DFT results

SrLaMgSbO6 (Pc), (010) surface by DFT (r2SCAN) => E_vac − E_VBM 6.10 eV
monoclinic ordered Ga0.25Al0.75As0.5P0.5 (C2, #5) by hybrid DFT (HSE06) => E_form -0.62 eV per atom
tetragonal GaIO6Zn(110) surface (P42nm, #102), atoms: as cut by r²SCAN+rVV10 => semilocal IP 8.74 eV, CBM depth below vacuum (semi-local functional) 7.36 eV
V7O8 (I-42m) by DFT (r2SCAN) => magnetic moment per atom 0.00 Bohr magnetons per atom